| compound | case | method | remark | adsorption energy of the intact molecule, negative when bound [eV] |
|---|---|---|---|---|
| amorphous SiO2 with 4.1 OH per nm² | tricarbonyl(trimethylenemethane)ruthenium adsorbed on a full inhibitor layer of methanesulfonic acid (bound by MeSO3H + OH* → CH3SO3* + H2O; 3.4 per nm²), less one molecule per cell,, 1.45 nm² cell | rev-vdW-DF2//r2SCAN+rVV10 | not checked against measurements; one patch of a glass that a learned potential made; the slab has a lower form | -0.75 |